Relaxed structures from a DFT study of the reaction O-H* + Ni(iPr-amd)2 → O-Ni(iPr-amd)* + HiPr-amd (first ligand exchange; iPr-amd = N,N'-diisopropylacetamidinato) on α-cristobalite SiO2(101) with 4.9 single silanols per nm²

They can include metastable forms and reference structures, such as a clean host or a free molecule. Learned potentials proposed many of the starting structures, and made any amorphous part.

A slab (C16H50N4NiO64Si32, net moment 2 μB), relaxed in r2SCAN+rVV10 with the first 40 atoms held:
167
Lattice="12.8567 0 0 -2.0524 12.6918 0 0 0 27.5" pbc="T T F"
H 7.08 2.814 6
H 3.353 5.987 6
H -0.375 9.16 6
H 8.755 12.333 6
H 1.73 0.184 6.474
H 10.859 3.357 6.474
H 7.132 6.53 6.474
H 3.405 9.703 6.474
O 5.86 1.102 7.332
O 2.133 4.275 7.332
O 11.262 7.448 7.332
O 7.535 10.621 7.332
Si 6.589 2.542 7.355
Si 2.862 5.715 7.355
Si -0.866 8.888 7.355
Si 8.264 12.061 7.355
Si 2.254 0.295 7.843
O 9.267 0.518 7.773
Si 11.383 3.467 7.843
O 5.539 3.691 7.773
Si 7.656 6.64 7.843
O 1.812 6.864 7.773
Si 3.929 9.813 7.843
O 10.941 10.037 7.773
O 0 2.816 7.898
O 9.129 5.989 7.898
O 5.402 9.162 7.898
O 1.675 12.335 7.898
Si 5.232 0.017 8.345
O 2.383 1.84 8.29
Si 1.505 3.19 8.345
O 11.512 5.013 8.29
Si 10.634 6.363 8.345
O 7.785 8.186 8.29
Si 6.907 9.536 8.345
O 4.058 11.358 8.29
O 7.806 2.577 8.414
O 4.078 5.75 8.414
O 0.351 8.923 8.414
O 9.481 12.096 8.414
Si 10.778 11.24 8.846
Si 9.102 1.716 8.861
O 10.407 2.672 8.863
Si 5.377 4.896 8.863
O 6.686 5.842 8.864
Si 1.645 8.068 8.852
O 2.957 9.01 8.866
O -0.775 12.193 8.864
O 5.299 0.633 9.833
O 1.528 3.823 9.827
O 10.657 6.977 9.834
O 6.985 10.145 9.827
O 10.555 10.672 10.34
O 8.901 1.159 10.365
O 5.173 4.402 10.394
O 1.375 7.541 10.356
O 0.021 2.155 11.201
O 5.487 8.482 11.221
O 1.744 11.644 11.175
Si 4.636 0.341 11.273
Si 0.842 3.552 11.255
O 9.211 5.292 11.264
Si 9.982 6.72 11.27
Si 6.278 9.903 11.251
O 5.261 11.119 11.496
O 3.626 1.575 11.576
O -0.153 4.772 11.61
O 8.959 7.926 11.592
Si 9.312 1.312 11.925
Si 1.877 7.719 11.883
Si 11.042 10.88 11.866
Si 5.594 4.587 11.952
O 3.348 7.083 12.008
O -0.343 10.263 12.069
O 10.816 0.759 12.166
O 7.073 3.998 12.2
O 2.002 9.268 12.348
O -1.708 12.444 12.264
O 5.738 0.277 12.446
Si 12.365 1.13 12.355
O 9.388 2.875 12.358
O 1.992 3.506 12.391
Si 8.634 4.297 12.418
O 5.663 6.129 12.448
O 11.138 6.745 12.403
Si 4.855 7.531 12.375
O 7.42 9.888 12.403
Si 1.192 10.672 12.352
Si 3.339 2.67 12.725
Si 8.764 9.056 12.741
O 8.298 0.466 12.846
Si -0.394 5.891 12.755
O 9.999 10.097 12.82
Si 5.011 12.068 12.808
O 4.552 3.732 12.855
O 0.861 6.905 12.852
O 1.321 11.499 13.746
O -0.227 1.843 13.809
O 4.939 8.316 13.797
H 4.878 9.308 13.793
O 8.872 5.026 13.867
H 3.22 0.926 14.087
H 0.699 1.828 14.093
O 3.03 1.878 14.121
O 4.848 11.109 14.056
H -0.453 4.222 14.238
O -0.718 5.148 14.173
H 9.793 5.05 14.164
H 8.531 7.366 14.156
O 8.644 8.324 14.187
H 7.99 11.876 14.305
H 1.993 11.299 14.441
H 5.765 2.159 14.757
H 1.651 9.115 14.809
H 7.466 1.709 14.895
C 8.229 12.266 15.293
H 9.234 12.69 15.265
C 6.641 2.214 15.404
H 9.572 0.375 15.511
H 6.912 3.266 15.528
H 5.012 8.435 15.738
H 0.397 8.549 15.913
C 1.38 9.022 15.859
H 8.856 10.378 16.044
Ni 4.683 11.079 16
H 0.486 10.915 16.154
N 2.572 11.134 16.245
H 2.097 8.338 16.317
C 8.152 11.166 16.334
N 6.795 10.613 16.351
H 3.612 1.534 16.474
H 7.286 7.377 16.478
N 5.18 9.072 16.524
N 6.001 0.155 16.571
C 6.585 9.383 16.596
C 1.356 10.377 16.559
C 2.699 12.417 16.623
H 8.576 8.576 16.657
C 6.37 1.549 16.751
H 2.644 0.114 16.865
C 3.601 0.602 17.038
C 7.564 8.318 16.953
H 8.434 1.126 17.189
H 5.55 2.085 17.244
H 4.606 6.482 17.172
H 3.47 8.682 17.555
C 7.591 1.637 17.657
C 8.504 11.648 17.739
H 9.504 12.083 17.745
H 7.877 2.677 17.824
C 4.532 8.567 17.766
H 7.546 8.158 18.035
H 3.673 0.853 18.099
C 4.778 7.092 18.061
C 1.131 10.201 18.062
H 7.795 12.406 18.073
H 0.223 9.621 18.246
H 5.787 6.893 18.423
H 1.967 9.671 18.522
H 8.484 10.823 18.454
H 7.4 1.164 18.623
H 1.028 11.161 18.57
H 4.62 10.519 18.703
H 4.08 6.759 18.832
C 4.864 9.478 18.936
H 5.921 9.429 19.208
H 4.281 9.183 19.809

A slab (C16H50N4NiO64Si32), relaxed in r2SCAN+rVV10 with the first 40 atoms held:
167
Lattice="12.8567 0 0 -2.0524 12.6918 0 0 0 27.5" pbc="T T F"
H 7.08 2.814 6
H 3.353 5.987 6
H -0.375 9.16 6
H 8.755 12.333 6
H 1.73 0.184 6.474
H 10.859 3.357 6.474
H 7.132 6.53 6.474
H 3.405 9.703 6.474
O 5.86 1.102 7.332
O 2.133 4.275 7.332
O 11.262 7.448 7.332
O 7.535 10.621 7.332
Si 6.589 2.542 7.355
Si 2.862 5.715 7.355
Si -0.866 8.888 7.355
Si 8.264 12.061 7.355
Si 2.254 0.295 7.843
O 9.267 0.518 7.773
Si 11.383 3.467 7.843
O 5.539 3.691 7.773
Si 7.656 6.64 7.843
O 1.812 6.864 7.773
Si 3.929 9.813 7.843
O 10.941 10.037 7.773
O 0 2.816 7.898
O 9.129 5.989 7.898
O 5.402 9.162 7.898
O 1.675 12.335 7.898
Si 5.232 0.017 8.345
O 2.383 1.84 8.29
Si 1.505 3.19 8.345
O 11.512 5.013 8.29
Si 10.634 6.363 8.345
O 7.785 8.186 8.29
Si 6.907 9.536 8.345
O 4.058 11.358 8.29
O 7.806 2.577 8.414
O 4.078 5.75 8.414
O 0.351 8.923 8.414
O 9.481 12.096 8.414
Si 10.775 11.236 8.847
Si 9.106 1.72 8.851
O 10.408 2.675 8.864
Si 5.378 4.891 8.856
O 6.681 5.846 8.864
Si 1.65 8.068 8.857
O 2.957 9.016 8.863
O -0.776 12.189 8.866
O 5.275 0.647 9.83
O 1.518 3.831 9.825
O 10.672 7.002 9.823
O 6.936 10.163 9.828
O 10.527 10.644 10.327
O 8.918 1.157 10.353
O 5.187 4.327 10.361
O 1.449 7.527 10.368
O 0.122 2.127 11.248
O 9.226 5.299 11.206
O 1.785 11.639 11.197
Si 4.622 0.361 11.279
Si 0.882 3.558 11.278
Si 9.994 6.724 11.252
O 5.505 8.481 11.257
Si 6.278 9.906 11.273
O 3.599 1.565 11.624
O -0.146 4.751 11.648
O 8.949 7.906 11.589
O 5.258 11.107 11.607
Si 11.058 10.81 11.844
Si 9.41 1.351 11.884
Si 5.66 4.512 11.901
Si 1.917 7.725 11.908
O -0.327 10.176 11.982
O 10.884 0.737 12.1
O 7.145 3.923 12.131
O 3.39 7.105 12.128
O 9.524 2.911 12.291
O 5.75 6.072 12.314
Si 1.177 10.663 12.347
O -1.676 12.367 12.251
O 5.777 0.356 12.412
Si 12.436 1.075 12.363
O 2.061 3.585 12.382
Si 8.692 4.29 12.364
O 11.143 6.746 12.391
Si 4.935 7.464 12.391
O 2.024 9.274 12.355
O 7.45 9.922 12.391
Si 8.752 9.032 12.736
O 8.366 0.569 12.833
Si 3.36 2.693 12.758
O 4.635 3.691 12.847
Si -0.385 5.9 12.763
O 0.875 6.908 12.846
O 10.046 9.999 12.82
Si 5.073 12.224 12.773
O 1.293 11.501 13.712
O -0.209 1.723 13.84
O 8.915 5.021 13.812
O 5.102 8.164 13.854
H 0.676 1.634 14.222
O 2.992 2.008 14.184
H 9.819 4.972 14.155
O -0.746 5.232 14.206
H 8.654 7.356 14.21
H 6.006 8.256 14.181
O 8.433 8.295 14.158
O 4.998 11.51 14.225
H 4.609 10.63 14.261
H 3.288 1.103 14.361
H 9.351 12.019 14.422
H -0.287 4.425 14.465
H 0.882 11.165 14.583
H 2.449 9.373 14.914
H 5.308 2.054 15.18
H 6.841 1.184 15.318
H -1.359 8.678 15.275
H 8.64 10.751 15.427
C 8.934 11.801 15.402
H 8.023 12.392 15.517
H 3.156 12.283 15.779
C 5.977 1.549 15.877
H 1.286 3.535 15.924
H 10.024 9.447 15.866
C 2.484 9.492 15.997
N 0.315 10.713 16.017
C 11.081 9.311 16.061
C -1.048 10.615 16.104
H -0.134 2.507 16.178
H 3.08 10.373 16.234
H 0.565 8.666 16.337
N -1.546 11.814 16.259
H 2.995 8.621 16.41
C 9.914 12.169 16.516
C 5.3 0.353 16.557
H 11.981 0.568 16.564
H 6.348 2.286 16.589
C 1.088 9.595 16.593
C 0.525 3.237 16.651
Ni 0.149 12.532 16.693
H -0.073 4.111 16.919
N 3.935 0.561 17.028
H 11.193 8.781 17.01
H 4.241 3.637 17.205
H 5.117 12.194 17.238
N 2.089 1.556 17.542
C 3.412 1.678 17.513
C 4.148 12.48 17.656
H 9.329 10.554 17.848
C 1.194 2.638 17.89
C 9.447 11.639 17.872
C 4.175 2.878 17.988
C 1.139 9.72 18.114
H 3.699 11.602 18.121
H 8.481 12.075 18.135
H 5.184 2.596 18.276
H 1.789 3.436 18.348
H 6.37 0.532 18.439
H 1.605 10.669 18.389
H 12.364 1.427 18.503
H 0.136 9.708 18.546
H 1.714 8.903 18.555
H 10.164 11.89 18.655
C 0.159 2.196 18.918
H 3.688 3.325 18.853
H -0.465 3.038 19.223
H 0.648 1.784 19.802

A slab (C16H50N4NiO64Si32), relaxed in r2SCAN+rVV10 with the first 40 atoms held:
167
Lattice="12.8567 0 0 -2.0524 12.6918 0 0 0 27.5" pbc="T T F"
H 7.08 2.814 6
H 3.353 5.987 6
H -0.375 9.16 6
H 8.755 12.333 6
H 1.73 0.184 6.474
H 10.859 3.357 6.474
H 7.132 6.53 6.474
H 3.405 9.703 6.474
O 5.86 1.102 7.332
O 2.133 4.275 7.332
O 11.262 7.448 7.332
O 7.535 10.621 7.332
Si 6.589 2.542 7.355
Si 2.862 5.715 7.355
Si -0.866 8.888 7.355
Si 8.264 12.061 7.355
Si 2.254 0.295 7.843
O 9.267 0.518 7.773
Si 11.383 3.467 7.843
O 5.539 3.691 7.773
Si 7.656 6.64 7.843
O 1.812 6.864 7.773
Si 3.929 9.813 7.843
O 10.941 10.037 7.773
O 0 2.816 7.898
O 9.129 5.989 7.898
O 5.402 9.162 7.898
O 1.675 12.335 7.898
Si 5.232 0.017 8.345
O 2.383 1.84 8.29
Si 1.505 3.19 8.345
O 11.512 5.013 8.29
Si 10.634 6.363 8.345
O 7.785 8.186 8.29
Si 6.907 9.536 8.345
O 4.058 11.358 8.29
O 7.806 2.577 8.414
O 4.078 5.75 8.414
O 0.351 8.923 8.414
O 9.481 12.096 8.414
Si 9.108 1.722 8.853
O 10.409 2.678 8.863
Si 5.376 4.89 8.857
O 6.68 5.845 8.865
Si 1.648 8.064 8.853
O 2.954 9.016 8.865
Si 10.779 11.239 8.851
O -0.774 12.191 8.865
O 5.237 0.658 9.83
O 1.525 3.864 9.801
O 10.68 7 9.823
O 6.925 10.151 9.836
O 1.434 7.488 10.348
O 10.558 10.675 10.349
O 8.942 1.166 10.362
O 5.18 4.314 10.358
O 0.174 2.112 11.204
Si 0.887 3.568 11.242
O 9.204 5.314 11.194
Si 9.994 6.726 11.248
O 1.808 11.638 11.235
Si 4.617 0.378 11.296
O 5.488 8.493 11.293
Si 6.277 9.909 11.291
O -0.184 4.727 11.599
O 8.964 7.922 11.577
O 5.279 11.126 11.634
O 3.585 1.557 11.697
Si 9.44 1.376 11.89
Si 5.655 4.501 11.897
Si 1.915 7.668 11.884
Si 11.081 10.839 11.873
O -0.307 10.204 12.036
O 10.922 0.79 12.125
O 7.14 3.906 12.121
O 3.386 7.039 12.091
O 9.534 2.939 12.294
O 2.074 3.647 12.325
O 5.764 6.065 12.291
O 2.036 9.217 12.31
O -1.664 12.392 12.309
O 5.812 0.399 12.387
Si 12.479 1.12 12.372
Si 8.678 4.303 12.354
O 11.136 6.723 12.397
Si 4.917 7.437 12.39
O 7.457 9.913 12.402
Si 1.227 10.624 12.364
Si -0.396 5.855 12.74
Si 8.771 9.037 12.734
O 8.408 0.582 12.843
Si 3.33 2.733 12.785
O 0.867 6.861 12.83
O 10.055 10.017 12.827
Si 5.095 12.266 12.777
O 4.64 3.69 12.862
O -0.134 1.871 13.8
O 8.885 5.049 13.799
O 1.45 11.374 13.764
O 5.027 8.086 13.877
H 9.788 5.008 14.145
H 0.774 1.832 14.152
O 2.813 2.167 14.207
H -0.424 4.211 14.244
O -0.719 5.128 14.166
H 8.604 7.321 14.151
H 5.908 8.321 14.189
O 8.503 8.283 14.158
O 4.992 11.599 14.252
H 4.311 10.928 14.367
H 9.413 11.83 14.353
H 5.432 1.581 14.65
H 1.067 10.976 14.61
H 3.206 1.467 14.767
H -0.517 8.13 15.068
H 2.887 9.489 15.108
H 10.643 8.601 15.205
C 9.19 12.032 15.399
H 8.104 12.031 15.514
H 11.624 0.331 15.632
H 6.804 1.324 15.709
C 5.737 1.551 15.695
C -1.251 8.617 15.709
H 9.53 9.993 15.888
H 3.065 12.246 15.858
C -0.816 10.018 16.008
N 0.499 10.398 16.037
H 5.595 2.547 16.115
C 2.843 9.543 16.197
N -1.576 11.046 16.258
C 9.821 10.969 16.285
H 1.064 8.429 16.391
C 4.988 0.454 16.457
N 3.535 0.64 16.485
H 12.225 2.615 16.512
H 3.313 10.465 16.539
H 11.514 8.025 16.625
H 3.43 8.709 16.586
Ni -0.053 12.19 16.563
C 1.406 9.429 16.681
N 1.585 1.295 17.176
C 2.881 1.566 17.199
H 11.613 1.25 17.445
C 12.162 2.187 17.514
H 3.058 3.668 17.512
H 8.238 10.905 17.75
C 9.322 11.034 17.725
H 4.572 12.504 17.709
C 5.607 0.191 17.83
H 4.56 2.781 17.773
C 3.486 2.743 17.906
C 0.691 1.98 18.103
H 11.586 2.865 18.147
C 1.305 9.529 18.201
H 9.561 11.994 18.181
H 1.109 2.977 18.284
H 9.779 10.249 18.331
H 5.662 1.095 18.44
H 2.977 12.14 18.38
H 0.284 9.338 18.538
H 1.577 10.535 18.53
H 1.97 8.812 18.689
H 3.271 2.707 18.975
H 0.315 0.21 19.283
C 0.634 1.241 19.44
H 1.617 1.212 19.916
H -0.068 1.721 20.125

A slab (C16H50N4NiO64Si32), relaxed in r2SCAN+rVV10 with the first 40 atoms held:
167
Lattice="12.8567 0 0 -2.0524 12.6918 0 0 0 27.5" pbc="T T F"
H 7.08 2.814 6
H 3.353 5.987 6
H -0.375 9.16 6
H 8.755 12.333 6
H 1.73 0.184 6.474
H 10.859 3.357 6.474
H 7.132 6.53 6.474
H 3.405 9.703 6.474
O 5.86 1.102 7.332
O 2.133 4.275 7.332
O 11.262 7.448 7.332
O 7.535 10.621 7.332
Si 6.589 2.542 7.355
Si 2.862 5.715 7.355
Si -0.866 8.888 7.355
Si 8.264 12.061 7.355
Si 2.254 0.295 7.843
O 9.267 0.518 7.773
Si 11.383 3.467 7.843
O 5.539 3.691 7.773
Si 7.656 6.64 7.843
O 1.812 6.864 7.773
Si 3.929 9.813 7.843
O 10.941 10.037 7.773
O 0 2.816 7.898
O 9.129 5.989 7.898
O 5.402 9.162 7.898
O 1.675 12.335 7.898
Si 5.232 0.017 8.345
O 2.383 1.84 8.29
Si 1.505 3.19 8.345
O 11.512 5.013 8.29
Si 10.634 6.363 8.345
O 7.785 8.186 8.29
Si 6.907 9.536 8.345
O 4.058 11.358 8.29
O 7.806 2.577 8.414
O 4.078 5.75 8.414
O 0.351 8.923 8.414
O 9.481 12.096 8.414
Si 10.776 11.238 8.848
Si 9.108 1.721 8.853
O 10.408 2.678 8.864
Si 5.377 4.891 8.857
O 6.681 5.845 8.865
Si 1.649 8.066 8.855
O 2.956 9.016 8.864
O -0.775 12.189 8.866
O 5.247 0.652 9.834
O 1.515 3.848 9.81
O 10.678 7.001 9.824
O 6.941 10.159 9.83
O 10.529 10.662 10.335
O 8.942 1.161 10.361
O 5.186 4.327 10.363
O 1.446 7.508 10.359
O 9.23 5.296 11.2
O 1.797 11.639 11.223
Si 4.619 0.371 11.299
O 0.164 2.113 11.251
Si 0.888 3.563 11.26
Si 10 6.719 11.251
O 5.505 8.481 11.261
Si 6.285 9.902 11.275
O -0.171 4.733 11.618
O 8.951 7.899 11.587
O 5.272 11.108 11.608
O 3.602 1.566 11.692
Si 9.432 1.359 11.893
Si 5.664 4.512 11.901
Si 1.919 7.697 11.897
Si 11.066 10.813 11.852
O -0.32 10.176 11.978
O 10.912 0.768 12.136
O 7.148 3.918 12.124
O 3.394 7.079 12.113
O 9.529 2.92 12.305
O 2.081 3.638 12.335
O 5.764 6.073 12.31
O 2.028 9.245 12.336
O -1.675 12.362 12.294
O 5.804 0.366 12.404
Si 12.47 1.09 12.391
Si 8.692 4.294 12.361
O 11.145 6.735 12.396
Si 4.933 7.456 12.385
O 7.459 9.915 12.393
Si 1.19 10.639 12.351
Si -0.386 5.873 12.747
Si 8.76 9.023 12.735
O 8.392 0.565 12.837
Si 3.346 2.733 12.79
O 0.877 6.878 12.835
O 10.058 9.984 12.819
Si 5.092 12.229 12.768
O 4.651 3.697 12.863
O 1.327 11.432 13.734
O 8.906 5.034 13.807
O -0.149 1.775 13.853
O 5.085 8.151 13.854
H 9.812 4.995 14.146
H 0.764 1.747 14.19
O 2.853 2.165 14.212
O -0.721 5.159 14.178
H 8.637 7.334 14.188
H 5.988 8.257 14.178
O 8.446 8.281 14.157
O 5.014 11.513 14.223
H -0.379 4.264 14.294
H 4.6 10.643 14.251
H 9.402 11.862 14.347
H 0.86 11.144 14.576
H 5.603 1.878 14.673
H 3.312 1.555 14.83
H 2.426 9.431 15.042
H 11.403 8.72 15.296
C 8.914 11.768 15.313
H 8.019 12.393 15.298
H 7.047 1.226 15.436
H 8.58 10.736 15.432
C 6.041 1.6 15.632
H 3.168 12.356 15.622
H 9.945 9.465 15.953
C 11.008 9.334 16.109
C 2.431 9.584 16.121
N 0.234 10.749 16.062
H 6.135 2.505 16.233
C -1.126 10.64 16.163
C 5.231 0.499 16.323
H 2.992 10.492 16.341
N -1.626 11.833 16.331
H 11.924 0.633 16.351
H 0.523 8.718 16.423
C 9.831 12.24 16.44
N 3.818 0.833 16.495
H -0.112 3.138 16.546
H 2.959 8.743 16.576
Ni 0.068 12.626 16.575
C 1.018 9.663 16.678
H 11.155 8.782 17.041
N 1.999 1.739 17.246
C 3.321 1.83 17.238
H 4.011 3.842 17.368
H 4.829 12.261 17.351
C 5.919 0.022 17.602
C -0.174 2.86 17.599
H 12.016 2.003 17.692
C 9.261 11.88 17.81
C 4.1 2.908 17.931
H 9.181 10.796 17.92
H 8.263 12.307 17.929
H 5.151 2.657 18.001
H 3.262 11.964 18.115
C 1.206 2.547 18.16
H 12.233 3.688 18.151
C 1.021 9.806 18.199
H 6.107 0.838 18.303
H 1.724 3.506 18.277
H 1.465 10.764 18.481
H 0.005 9.786 18.6
H 9.896 12.257 18.612
H 1.595 9.004 18.67
H 3.719 3.087 18.935
H 0.655 0.89 19.422
C 1.101 1.881 19.532
H 2.084 1.753 19.989
H 0.476 2.468 20.209

A slab (C16H50N4NiO64Si32, net moment 2 μB), relaxed in r2SCAN+rVV10 with the first 40 atoms held:
167
Lattice="12.8567 0 0 -2.0524 12.6918 0 0 0 27.5" pbc="T T F"
H 7.08 2.814 6
H 3.353 5.987 6
H -0.375 9.16 6
H 8.755 12.333 6
H 1.73 0.184 6.474
H 10.859 3.357 6.474
H 7.132 6.53 6.474
H 3.405 9.703 6.474
O 5.86 1.102 7.332
O 2.133 4.275 7.332
O 11.262 7.448 7.332
O 7.535 10.621 7.332
Si 6.589 2.542 7.355
Si 2.862 5.715 7.355
Si -0.866 8.888 7.355
Si 8.264 12.061 7.355
Si 2.254 0.294 7.843
O 9.266 0.518 7.774
Si 11.383 3.467 7.843
O 5.539 3.691 7.774
Si 7.656 6.64 7.843
O 1.812 6.864 7.774
Si 3.929 9.813 7.843
O 10.942 10.037 7.774
O 0 2.816 7.898
O 9.129 5.989 7.898
O 5.402 9.162 7.898
O 1.675 12.335 7.898
Si 5.232 0.017 8.345
O 2.383 1.84 8.29
Si 1.505 3.19 8.345
O 11.512 5.013 8.29
Si 10.634 6.363 8.345
O 7.785 8.186 8.29
Si 6.907 9.536 8.345
O 4.058 11.358 8.29
O 7.806 2.577 8.414
O 4.078 5.75 8.414
O 0.351 8.923 8.414
O 9.48 12.096 8.414
Si 9.107 1.72 8.852
O 10.408 2.677 8.863
Si 5.376 4.889 8.855
O 6.679 5.847 8.865
Si 1.65 8.067 8.853
O 2.956 9.017 8.865
Si 10.779 11.238 8.852
O -0.775 12.192 8.864
O 5.275 0.663 9.818
O 1.529 3.837 9.82
O 10.66 7 9.826
O 6.902 10.158 9.837
O 10.57 10.666 10.348
O 8.935 1.153 10.354
O 5.181 4.304 10.35
O 1.44 7.517 10.358
O 0.088 2.15 11.224
O 9.165 5.351 11.223
O 1.775 11.659 11.188
Si 4.603 0.39 11.254
Si 0.86 3.572 11.257
Si 9.973 6.754 11.259
O 5.477 8.515 11.313
Si 6.259 9.937 11.3
O 3.565 1.59 11.571
O -0.169 4.769 11.598
O 8.971 7.971 11.597
O 5.251 11.147 11.651
Si 9.406 1.378 11.888
Si 5.643 4.5 11.891
Si 1.909 7.706 11.896
Si 11.071 10.863 11.876
O 7.122 3.905 12.14
O 3.373 7.071 12.119
O -0.312 10.244 12.076
O 10.875 0.767 12.151
O 9.524 2.949 12.254
O 5.743 6.065 12.269
O 2.027 9.256 12.335
O -1.667 12.426 12.266
O 5.752 0.42 12.386
Si 12.427 1.122 12.375
O 2.022 3.592 12.383
Si 8.663 4.307 12.365
O 11.123 6.743 12.399
Si 4.916 7.446 12.399
O 7.443 9.954 12.404
Si 1.228 10.667 12.353
Si 3.328 2.698 12.727
Si -0.403 5.89 12.743
O 8.348 0.618 12.833
O 4.602 3.692 12.836
O 0.853 6.905 12.831
Si 8.759 9.085 12.756
O 10.036 10.076 12.842
Si 5.04 12.292 12.788
O 1.487 11.484 13.721
O -0.176 1.818 13.83
O 8.879 5.006 13.827
O 5.043 8.055 13.899
H 0.741 1.781 14.142
O 2.94 1.939 14.117
H 3.326 1.06 14.239
H 9.782 4.966 14.17
O -0.718 5.168 14.17
H 8.683 7.415 14.241
H 5.925 8.285 14.217
O 8.463 8.351 14.179
H -0.396 4.265 14.283
O 4.931 11.675 14.274
H 4.207 11.093 14.534
H 1.392 11.027 14.622
H -0.701 11.828 14.889
H -0.4 9.369 15.043
H 5.812 1.21 15.068
H 2.737 7.555 15.195
H 6.538 2.796 15.348
H 0.98 7.725 15.348
H 10.765 11.07 15.669
C 5.845 2.058 15.757
H 4.851 2.503 15.806
C 1.931 7.904 15.843
H 5.914 10.067 15.753
C -1.026 11.277 15.773
C -0.245 9.98 15.947
N 1.182 10.309 16.066
C 2.139 9.353 16.153
H 4.451 8.133 16.339
H 7.819 0.251 16.374
N 3.297 9.867 16.517
H -0.881 11.917 16.648
H 8.418 1.87 16.768
H 1.966 7.304 16.755
C 5.726 9.791 16.79
C 4.415 9.038 16.955
H 11.019 8.965 16.995
Ni 2.428 11.598 17.044
C 7.739 1.075 17.086
C 6.298 1.583 17.13
C -0.784 9.21 17.149
H 6.559 9.182 17.147
H -0.242 8.279 17.321
H 5.699 10.714 17.375
N 5.39 0.55 17.602
H 6.249 2.444 17.81
H -0.704 9.822 18.049
H 8.059 0.719 18.068
C 4.224 8.641 18.419
H 3.29 8.097 18.571
H 5.05 8.011 18.756
C 5.101 0.325 18.883
H 4.191 9.541 19.036
N 2.39 11.877 19.04
H -0.313 11.787 19.143
H 1.133 9.601 19.48
H 6.306 1.878 19.762
H 2.292 0.593 19.894
C 5.462 1.242 20.016
C 0.174 12.203 20.028
C 1.565 11.588 20.193
H 4.617 1.887 20.268
C 1.478 10.081 20.398
H 2.453 9.664 20.647
H 5.714 0.667 20.906
H -0.458 11.999 20.896
H 2.023 12.027 21.091
H 0.778 9.835 21.199

A slab (C8H32N2NiO64Si32), relaxed in r2SCAN+rVV10 with the first 40 atoms held:
139
Lattice="12.8567 0 0 -2.0524 12.6918 0 0 0 27.5" pbc="T T F"
H 7.08 2.814 6
H 3.353 5.987 6
H -0.375 9.16 6
H 8.755 12.333 6
H 1.73 0.184 6.474
H 10.859 3.357 6.474
H 7.132 6.53 6.474
H 3.405 9.703 6.474
O 5.86 1.102 7.332
O 2.133 4.275 7.332
O 11.262 7.448 7.332
O 7.535 10.621 7.332
Si 6.589 2.542 7.355
Si 2.862 5.715 7.355
Si -0.866 8.888 7.355
Si 8.264 12.061 7.355
Si 2.254 0.295 7.843
O 9.267 0.518 7.773
Si 11.383 3.467 7.843
O 5.539 3.691 7.773
Si 7.656 6.64 7.843
O 1.812 6.864 7.773
Si 3.929 9.813 7.843
O 10.941 10.037 7.773
O 0 2.816 7.898
O 9.129 5.989 7.898
O 5.402 9.162 7.898
O 1.675 12.335 7.898
Si 5.232 0.017 8.345
O 2.383 1.84 8.29
Si 1.505 3.19 8.345
O 11.512 5.013 8.29
Si 10.634 6.363 8.345
O 7.785 8.186 8.29
Si 6.907 9.536 8.345
O 4.058 11.358 8.29
O 7.806 2.577 8.414
O 4.078 5.75 8.414
O 0.351 8.923 8.414
O 9.481 12.096 8.414
Si 1.648 8.06 8.85
Si 9.106 1.72 8.854
O 10.407 2.675 8.866
Si 5.376 4.893 8.861
O 6.681 5.846 8.863
O 2.952 9.017 8.863
Si 10.787 11.237 8.862
O -0.777 12.202 8.86
O 5.186 0.689 9.811
O 1.525 3.874 9.797
O 10.647 7.001 9.825
O 6.94 10.183 9.821
O 1.438 7.432 10.321
O 8.921 1.152 10.363
O 5.193 4.352 10.379
O 10.654 10.675 10.373
O 0.09 2.196 11.197
Si 0.841 3.634 11.228
O 5.473 8.513 11.217
Si 4.551 0.474 11.279
O 9.173 5.363 11.255
Si 9.969 6.778 11.265
Si 6.262 9.926 11.253
O 1.756 11.741 11.335
O -0.213 4.816 11.55
O 8.966 8 11.59
O 5.222 11.127 11.572
O 3.548 1.673 11.678
Si 1.907 7.69 11.849
Si 9.397 1.368 11.897
Si 5.634 4.565 11.927
Si -1.738 10.905 11.919
O 3.383 7.076 12.099
O 2.044 9.254 12.14
O 10.88 0.809 12.162
O 7.106 3.964 12.2
O 5.817 0.562 12.299
O 9.454 2.93 12.292
O 2.004 3.712 12.34
O 5.76 6.131 12.32
O -0.278 10.327 12.254
O -1.672 12.483 12.27
Si 12.436 1.183 12.363
Si 8.658 4.331 12.402
O 11.121 6.796 12.402
Si 4.909 7.501 12.361
O 7.411 9.97 12.39
Si 1.308 10.661 12.493
Si -0.411 5.921 12.722
Si 8.753 9.127 12.74
Si 5.001 12.297 12.655
O 8.373 0.516 12.841
Si 3.28 2.821 12.796
O 0.862 6.911 12.817
O 10.016 10.128 12.829
O 4.582 3.787 12.881
O -0.168 1.93 13.794
O 5.074 8.267 13.8
O 8.932 5.017 13.858
O 1.727 11.133 13.934
H 4.56 10.574 14.048
H 0.77 1.989 14.053
H 9.86 5.016 14.136
O -0.75 5.158 14.125
O 4.545 11.545 14.071
O 2.776 2.228 14.21
H -0.431 4.25 14.212
H 5.971 8.267 14.161
O 8.416 8.402 14.161
H 8.759 7.512 14.291
H 7.27 2.198 14.494
H 3.138 1.477 14.753
H -0.465 11.48 14.889
Ni 2.841 12.212 14.92
H 8.263 0.045 15.544
H 0.846 0.296 15.456
C 7.194 2.579 15.514
H 6.402 3.33 15.529
H 8.137 3.064 15.768
C -0.77 12.041 15.772
N 3.544 0.3 15.985
N 5.641 0.8 16.102
H -1.542 11.474 16.295
H 1.256 10.289 16.401
C 8.028 0.426 16.537
C 6.893 1.44 16.481
C 4.498 0.942 16.717
C 0.426 12.256 16.682
H 8.924 0.903 16.937
C 0.955 10.932 17.23
H 5.716 12.274 17.178
H 2.162 0.19 17.529
H 6.771 1.856 17.488
H 0.181 10.42 17.806
H 3.231 2.152 17.918
H 1.82 11.088 17.879
C 4.214 1.686 17.98
H 4.956 2.458 18.164
H 4.209 1.005 18.835
